Simulation summary

VTiSi2 (Cmmm) was studied in DFT-r2SCAN, where its longest distance from Si to its first shell of neighbours equals 2.863 Å.

ordered Zr$_{0.5}$Ti$_{0.5}$Se$_{2}$ (I$\bar{4}$m2) was studied in DFT (LDA), where its density of states within about 0.2 eV of the Fermi level equals 0.280 states/eV per atom.